SiHCl2(ads) → SiCl2(ads) + H(ads) on the Mo(321) surface was studied in r2SCAN+rVV10//rev-vdW-DF2 (remark: the same calculation in rev-vdW-DF2 missed its lab check; a reactant or product has no intact minimum; further bonds break past the saddle), where its ETS − EIS, with the adsorbed reactant as initial state equals 0.11 eV.
the reaction Ru(tmm)(CO)3* → Ru(tmm)(CO)2* + CO* on Ru(0001) precovered with 10.1 O per nm² (1.59 nm² cell, tmm: trimethylenemethane) was studied in r2SCAN+rVV10//rev-vdW-DF2 (remark: the same calculation in rev-vdW-DF2 missed its lab check on clean surfaces' barriers), where its ETS − EIS, with the adsorbed reactant as initial state equals 0.21 eV and its transition-state energy referenced to the vapour-phase reactant equals -1.83 eV.